Calculated properties

At the r2SCAN meta-GGA level, L12 YbPd3 shows a color coordinate L* of 70, an a* (CIELAB colour) of -1, a CIELAB b* (+ yellow, − blue) of -10 and a CIELAB chroma C* of 10.